Calculated properties

crystal; symmetry; case; theory; remark; result
Ti2FePt; P4/mmm; (110) surface, 8.1 Å film; HSE06; doubtful: it includes the strain energy of another functional's geometry; surface formation energy 2.35 J/m^2
Cs8AgAuBr6; Immm; -; HSE06; -; average distance from Ag to its 6 nearest neighbors 3.775 angstrom
Ir-Ni compound Ir3Ni; P-6m2; Ni_Ir^0 (next to 12 Ir), calculated in a cell of 36 atoms; r2SCAN+SOC; -; mean density of states in a window of roughly ±0.4 eV centred on EF 1.327 states/eV per atom
Nb5WC3N3; P3m1; V_C^0 (site 1 of 3), 48-atom supercell, elemental reference states; PET-OMAD-S (machine-learned potential); -; defect formation energy 1.23 eV
GaAlAsSb; Cm; -; PBEsol; without LO-TO splitting; ω_max(Γ) 261 cm-1
Hf4C3Sb; P63/mmc; V_C^0 (site 1 of 2), 48-atom supercell, elemental reference states; PBEsol; doubtful; defect formation energy 1.73 eV
MgSe (magnesium selenide); I-43m; -; LDA; -; cell volume per atom 31.9 A^3/atom
Li3Al2GaO6; C2/m; -; SevenNet-0 (machine-learned potential); -; "transverse wave speed cT in a polycrystalline solid 4.357 km s⁻¹; Debye characteristic temperature from elastic data 703.6 K"
InAlSb2; Cm; -; PBEsol; -; cell volume per atom 24.8 A^3/atom
Nb-Pt compound NbPt8; I4/mmm; -; rMS-RPBEl; doubtful: it includes the strain energy of another functional's geometry; E_form -0.41 eV atom⁻¹
Hf4NbC5 (hafnium niobium carbide); C2/m; -; PBEsol; -; mean density of states in a window of roughly ±0.4 eV centred on EF 0.216 states/eV per atom
Ca2MgPd2; Immm; (100) surface, 10.8 Å film; SCAN+rVV10; doubtful: it includes the strain energy of another functional's geometry; surface formation energy 1.10 J/m^2